clean GaN(10-10) surface, intact adsorbed ZrCl4, surface coverage 1.01 nm⁻² by r2SCAN on r2SCAN+rVV10 geometries → adsorbate-induced vacuum level shift relative to the adsorbate-free surface 0.26 eV
aqueous F⁻-assisted H2O2 oxidation of the Si-Si bond of SiH2F-SiH3, a cluster model for silicon, microsolvated by 3 additional waters, 1 M etchant with its components preassociated, oxidation via a stepwise route by LC-ωPBE-D3(BJ)/SMD//B3LYP-D4 (remark: this method missed its lab check; no saddle was found, so a constrained structure stands in for it) → activation free energy ΔG‡ from the isolated reactants to TS1 at 25 °C (H transfer with formation of the Si-O bond) 39.6 kJ mol⁻¹
zinc-blende GaP (space group F-43m), Si on Ga's site next to a vacancy of Ga, charge -1, spin 1/2, about C1 symmetry, nucleus: Si with 4 P at 2.22 to 2.30 Å, part of the defect, 4.54 Å from the atom with the most spin by HSE06 → net spin within the atom's Voronoi cell 0.000 electrons
first intermediate in the aqueous cleavage of the Ge-Ge bond of Ge(OH)2F-GeH3 (a cluster model of germanium) by OH⁻, 3 further explicit waters, etchant at 1 mol/L, associative path; at this point: adduct by B3LYP-D4/C-PCM → germanium–germanium separation along the bond to the leaving group 2.438 angstrom